DFT results

Formula  Symmetry  System  Method  Calculated Eg^dir [eV]
trigonal GaPO₄  P3₁21  at 15 GPa  DFT-PBE  4.941